{"compound": "Ba3SrTa2O9", "space_group": "P-3m1", "system": "(0001) surface, ending in half a plane of Sr over Ba", "method": "DFT (r2SCAN)", "tensile surface stress averaged over directions [N/m]": 0.7}
{"compound": "NbAl₃Ca₃Si₂O₁₄", "space_group": "P321", "system": "V_Al, in the growth limit that most favours this defect", "method": "r2SCAN with HSE06 band edges", "remark": "further charges may be stable", "formation energy with Fermi level at valence band top (charge +3) [eV]": 1.66, "formation energy with Fermi level at valence band top (charge +2) [eV]": 3.01, "formation energy with Fermi level at valence band top (charge +1) [eV]": 3.74, "formation energy with Fermi level at valence band top (charge 0) [eV]": 5.97, "formation energy with Fermi level at valence band top (charge -1) [eV]": 7.79, "formation energy with Fermi level at valence band top (charge -2) [eV]": 9.75}
{"compound": "InSb2S4Cl", "space_group": "C2/m", "system": "S vacancy, site 4i at 0.04 0 0.22", "method": "r2SCAN+rVV10 with HSE06 band edges", "remark": "further charges may be stable", "transition level above valence band (+2/0) [eV]": 1.37, "transition level below conduction band (+2/0) [eV]": 0.83, "transition level above valence band (0/-2) [eV]": 1.41, "transition level below conduction band (0/-2) [eV]": 0.79}
{"compound": "ordered W₀.₂₅Mo₀.₇₅SeS", "space_group": "P3m1", "system": "(0001) face, S termination above Mo, S and Se and, on the other side, S termination above W, S and Se", "method": "r2SCAN+rVV10", "mean surface energy [J/m²]": 0.19, "cleavage energy [meV/Å²]": 23.9, "mean tensile surface stress averaged over directions [N/m]": 0.0}
{"compound": "hexagonal GaN", "system": "V_Ga", "method": "r2SCAN with HSE06 band edges", "unpaired electrons (charge +3)": 0.00, "unpaired electrons (charge +1)": 0.00, "unpaired electrons (charge 0)": 3, "unpaired electrons (charge -1)": 2, "unpaired electrons (charge -2)": 1, "unpaired electrons (charge -3)": 0.00}
{"compound": "Cu₂AgPSe₄", "space_group": "I4̄2m", "system": "V_Ag", "method": "r2SCAN with HSE06 band edges", "transition level above valence band (0/-1) [eV]": 0.04, "transition level below conduction band (0/-1) [eV]": 1.21}
{"compound": "ordered CuIn₀.₅Al₀.₅Se₀.₅S₁.₅", "space_group": "P1", "system": "(010) face, Cu termination above S, from the bulk band edges", "method": "DFT (r2SCAN)", "ionization energy [eV]": 5.35}
{"compound": "ordered SrSe₀.₂₅S₀.₇₅", "space_group": "C2/m", "system": "Li_Sr, most favourable growth environment for this defect, position 4i, (x, y, z) = (0.37, 0, 0.13)", "method": "r2SCAN+rVV10 with HSE06 band edges", "remark": "further charges may be stable", "formation energy with Fermi level in mid gap [eV]": 0.52}
{"compound": "half-Heusler NiTbSb", "space_group": "F4̄3m", "system": "(100) face, TbSb termination above Ni, from the bulk band edges", "method": "hybrid DFT (HSE06)", "remark": "4f levels left out", "electron affinity [eV]": 3.02}
{"compound": "SnTeS4", "space_group": "C2/m", "method": "r2SCAN+rVV10", "exfoliation energy [meV/Å²]": 16.9, "exfoliation energy [meV/atom]": 68, "layer ionisation energy [eV]": 6.12}
{"compound": "In₂Ca₄N", "space_group": "I4₁/amd", "system": "neutral V_Ca, in the calcium-rich limit, 8e position at fractional coordinates 0, 0.25, 0.79", "method": "DFT (r2SCAN)", "formation energy [eV]": 2.37}
{"compound": "CaF2", "space_group": "Fm-3m", "system": "vacancy of Ca next to interstitial H", "method": "hybrid DFT (HSE06)", "net spin moment (charge 0) [μB]": 1, "net spin moment (charge -1) [μB]": 0}